Simulation summary

Crystal & Space group & Case & Method & net spin magnetisation per cell [Bohr magnetons] & Largest local magnetic moment (spin contribution) [Bohr magnetons] \\
\hline
tetragonal RbCl2 & I4/mmm, no. 139 & substitutional Se on the Cl site (6-fold site), 1 in 20 & r2SCAN+rVV10 & 1 & 0.413 \\
tetragonal Nb2Rh2InSb & I-42d, no. 122 & neutral Rh-on-In antisite defect, 24-atom cell & SOGGA & 2.065 & 0.676 \\